formula & system & functional & maximum bond angle θ(F-Nb-N) [degrees] \\
\hline
gaseous NbF4(NHMe)⁻ & doublet, anion of: tetrafluoro(methylamido)niobium & ωB97X-D3(BJ) & 113 \\